DFT results

Task: estimate the HSE06-D3(BJ) result for the band of the Hf-S stretch of SH bonded to Hf (mixed with the torsion of SH bonded to Hf; one mode per cell) at the reacting site after the step O-HfBr3* + H2S → O-HfBr2(SH)* + HBr (earlier: HfBr4 binds at O-H and loses Br as HBr) on OH-terminated α-cristobalite SiO2(101) with 4.9 single Si-OH groups per nm² (1.6 nm² cell) (remark: such values missed their lab check in r2SCAN+rVV10; the product may have lower forms; less sure, as it couples to atoms that were held).
Answer: harmonic frequency ω 337 cm⁻¹

Task: estimate the r2SCAN+rVV10 result for a gain peak (mostly the antisymmetric deformation of CH3 bonded to C) in the infrared difference spectrum (after less before, reacting groups only, field normal to the surface, 20 cm-1 line width) of the step AlMe2(OiPr) → AlMe(OiPr)* + Me* on bare (110)-oriented Mo (1.1 nm² cell) (remark: such values missed their lab check in r2SCAN+rVV10; the product may have lower forms).
Answer: harmonic frequency ω 1471 cm⁻¹

Q: What does PBEsol give for the band of the symmetric Si-C stretch of CH3 bonded to Si (one mode per cell) at the reacting site after the step SiHMe3 → SiMe3* + H* on bare (111)-oriented Ir (1.0 nm² cell) (remark: such values missed their lab check in r2SCAN+rVV10; the product may have lower forms)?
A: The harmonic frequency ω is 608 cm⁻¹.

Task: estimate the PBEsol result for the band of the O-H stretch of hydrogen-bonded OH bonded to two Hf (the higher in wavenumber of 2 such; one mode per cell) at the reacting site after the step O-H* + O-Hf(OH)3* → (O)2Hf(OH)2* + H2O (earlier: HfCl4 binds at O-H and loses Cl as HCl, then H2O replaces the grafted group's Cl with OH, releasing HCl (three times)) on hydroxylated monoclinic HfO2(-111) slab carrying 2.3 bridging and 2.3 terminal OH groups per square nanometer (1.3 nm² cell) (remark: such values missed their lab check in r2SCAN+rVV10; the product may have lower forms).
Answer: harmonic frequency ω 3237 cm⁻¹